{"compound": "a-WO3 (4.1 OH/nm², model of W native oxide) vs. a-SiO2 (4.1 OH/nm²)", "system": "initial uptake of bis(2,4-dimethylpentadienyl)ruthenium with no inhibitor, precursor partial pressure 10 Pa", "method": "transition-state theory on optB88-vdW//r2SCAN+rVV10 (no better than guessing on published processes)", "remark": "r2SCAN+rVV10 missed its lab check on sticking probabilities; first steps on ideal surfaces, not a film's selectivity; one patch of a glass that a learned potential made; the limits are for a further step that takes 1 s or no time; the slab has a lower form; this approach missed its lab check on selectivity; uptake on SiO2 is rough", "lower limit of log10(uptake rate on oxidized W / uptake rate on SiO2) at 150 °C": 0.0, "upper end of the estimated range of log10 of the oxidized W to SiO2 uptake rate ratio at 150 °C": 6.0}